Simulation summary

[HISS] SrPtCuAl5 (Imm2, orthorhombic): density of states within about 0.4 eV of the Fermi energy = 0.227 states/eV per atom